Calculated properties

According to mTASK, Al2As2GaSb [Cm] has an electron effective mass m* of 0.20 m_e.
At the TASK level, BaNiZnCl6 [P312] (remark: doubtful) shows an electron effective mass m* of 6.39 m_e.
According to PBEsol+D3(BJ), BrCd3Cl2Sb [Pm] has an electron effective mass m* of 0.15 m_e.
According to vdW-DF-cx, Ba4ISbTe2 [I4/mmm] has an electron effective mass m* of 0.29 m_e.
At the PBEsol level, ClCs2F3Pd [Amm2] (remark: doubtful) shows an electron effective mass m* of 2.33 m_e.
At the r2SCAN level, InAl2AsPSb [C2] shows an electron effective mass m* of 0.13 m_e.
At the OFR2 level, LiLuO6Si2 [R-3] shows an electron effective mass m* of 0.57 m_e.
At the PBEsol level, MgO6Sb2 [C2/m] shows an electron effective mass m* of 0.28 m_e.